monoclinic PdGeS$_{3}$ [C2/m], silicon substitutional on germanium (Si$_{Ge}$), 1 in 6
functional: SevenNet-0 (machine-learned potential)
remark: doubtful: it includes the strain energy of another functional's geometry
substitution energy E$_{sub}$: -0.92 eV